DFT results

## LuSF (space group Pnma)
r²SCAN results
shear modulus: 58.2 GPa
Young's modulus: 145 GPa

## MoCrB$_2$ (space group I$\bar{4}$m2)
r²SCAN results
volume: 9 Å³ per atom

## Sc$_2$Ti$_2$O$_7$ (space group C2/m)
r²SCAN results
highest vibration at Γ, without the longitudinal shift: 886 cm⁻¹
strongest Raman line between 120 and 400 cm⁻¹: 333 cm⁻¹
scattering efficiency of the strongest Raman line between 120 and 400 cm⁻¹: 171.2 10⁻⁹ per cm and steradian
scattering efficiency of all the Raman lines between 120 and 400 cm⁻¹, longitudinal ones aside: 574.5 10⁻⁹ per cm and steradian
share of the strongest Raman line between 120 and 400 cm⁻¹ in the spectrum's area: 16 %

## La3MgO4N (space group P4/mmm)
a calculation of effective masses (r2SCAN on HSE06's structure, without spin-orbit coupling) results
hole mass in the lightest direction: 0.60 mₑ
hole mass in the heaviest direction: 6.08 mₑ
holes' distance to the next band at their edge: 0.00 eV
electrons' least distance to the next band, among the states near their edge: 1.09 eV
holes' least distance to the next band, among the states near their edge: 0.00 eV
mean mass of the heavier carrier in r2SCAN: 0.85 mₑ

## Ni$_3$Be$_2$Zn (space group P4/mmm)
r²SCAN results
density: 7.46 g/cm³
energy above competing phases: 2 meV/atom
cohesive energy: 4.23 eV/atom
states at Fermi level: 0.30 per eV per atom

## CsCr$_2$NS$_2$ (space group Pmm2)
r2SCAN+rVV10 results
net magnetic moment: 0.0 μB per atom

## LiScF$_4$ (lithium scandium tetrafluoride) (space group P2/c)
r²SCAN results
formation energy: -3.9 eV per atom

## MnPdAs$_2$ (space group P$\bar{3}$m1)
r²SCAN results
largest atomic moment: 3.58 μB
magnetisation: 0.00 T
size of the spin polarisation at Fermi level: 0.0 %
lead of parallel spins over the best other order: -75 meV per magnetic atom

## Ac$_2$GeF$_2$ (space group P$\bar{3}$m1)
DD-r2SCANH with spin-orbit coupling results
excess of the least direct gap over the band gap by DD-r2SCANH: 0.15 eV

## CsNaZnTe$_2$ (space group C2/c)
r2SCAN+rVV10 results
volume: 36 Å³ per atom

## K$_2$Ca(CO$_3$)$_2$ (space group P$\bar{3}$m1)
r²SCAN results
density: 2.43 g/cm³
energy above competing phases: 30 meV/atom
cohesive energy: 5.42 eV/atom
expt.: K2Ca(CO3)2 (fairchieldite, P63/mmc): density = 2.46 g/cm³

## KNa$_2$Sb (space group Fm$\bar{3}$m)
the Wannier-Mott model (on r2SCAN's masses and permittivity) results
binding energy of the exciton by the Wannier-Mott model: 0.029 eV
radius of the exciton by the Wannier-Mott model: 37.2 Å

## Cs$_2$CdSn$_4$ (space group Imm2)
r2SCAN+rVV10 results
remark: without LO-TO splitting
highest zone-center phonon frequency: 185 cm⁻¹

## ReO$_2$N (space group Cmcm)
r2SCAN+rVV10 results
lowest optical vibration at Γ: 69 cm⁻¹
highest vibration at Γ, with the longitudinal shift: 1245 cm⁻¹
mean frequency of the polar vibrations: 652 cm⁻¹

## L12 NbRu$_3$
linear response in PBEsol results
electron-phonon coupling λ: 0.75

## Ca$_2$Pd$_2$Ge (space group Fdd2)
r2SCAN, for the best-conducting or the mean polarisation results
energy of the lowest plasmon for the best-conducting or the mean polarisation: 10.82 eV